Computed values

PBE+D3(BJ) gives CuSn₃O₄ [Fmm2] (remark: doubtful) a CBM effective mass of 0.94 m₀.

AM05 gives ordered Sn₂.₅Ge₀.₅C₂ [R3m] (at p = 5 GPa) a cell volume per atom of 17.5 Å3/atom.

r2SCAN predicts that LiNiInF₆ [P3̄1c] has a magnetic moment per atom of 0.22 μ_B/atom.

PBE+D3(BJ) gives HfSSe [P3m1] (under biaxial strain of -0.5% in the (0001) plane) a lowest zone-centre optic mode frequency (negative when imaginary) of 108.1 1/cm.

PBE+D3(BJ) predicts that Ga₃AlN₃P [P3m1] (under biaxial strain of +0.75% in the (0001) plane) has a calculated VBM–CBM gap of 0.00 eV.

PBE gives CsCl-type MgLa (under biaxial strain of -3% in the (001) plane, other dimensions fixed) an average nearest-neighbor distance of 3.362 Å, a d_min(Mg–first shell) of 3.362 Å and a largest Mg–ligand distance in the first coordination shell of 3.362 Å.

LDA predicts that CsSnIBr₂ [P4/mmm] (+2% [110] uniaxial strain) has a cell volume per atom of 40.1 Å3/atom.

PBEsol predicts that ordered Cd₀.₅Hg₀.₅Se [P4̄m2] (under biaxial strain of +0.5% in the (001) plane) (remark: without LO-TO splitting) has a highest-frequency Γ mode without LO–TO splitting of 181 1/cm.